Calculated properties

Ba2NbO6W [Fm-3m]
functional: r²SCAN+U
energy above hull (E_hull): 30 meV per atom
mass density: 7.74 g/cm^3

BaGeInRh [P4/nmm]
functional: DFT (r2SCAN)
average Bader volume of Ba: 30.1 Å³
average Bader volume of Rh: 19.7 Å³
average Bader volume of In: 36.1 Å³
average Bader volume of Ge: 23.6 Å³

Ba4Bi3FeO12 [Im-3m]
functional: r²SCAN+U
magnitude of e²qQ/h at the Bi site: 20.6 MHz
highest zero-field quadrupole resonance frequency of the Bi nuclei: 3.44 MHz
electric field gradient (EFG) V_zz at iron nuclei: 0.00 ×10²¹ V/m²

Br3ClU [C2/m]
functional: hybrid DFT (HSE06)
calculated minimum direct band gap: 2.67 eV

Fe4MoTi [F-43m]
functional: DFT (r2SCAN)
average Bader charge of Ti: 1.40 e
average Bader charge of Mo: -0.01 e
average Bader charge of Fe: -0.35 e

BiInO6Sb [P4_2nm]
functional: DFT (r2SCAN)
n(Bi 6s) per atom summed over filled states: 1.5
normalized first moment of the occupied Bi 6s projected density of states about E_F: -9.07 eV
n(Bi 6p) per atom summed over filled states: 1.2
normalized first moment of the occupied Bi 6p projected density of states about E_F: -5.10 eV
n(In 5s) per atom summed over filled states: 0.5
normalized first moment of the occupied In 5s projected density of states about E_F: -6.28 eV

CuF3 [P6_322]
functional: hybrid DFT (HSE06)
calculated band gap: 3.56 eV

Mo3TaV [Cmcm]
functional: DFT (r2SCAN)
magnitude of e²qQ/h at the V site: 1.03 MHz
highest zero-field quadrupole resonance frequency of the V nuclei: 0.220 MHz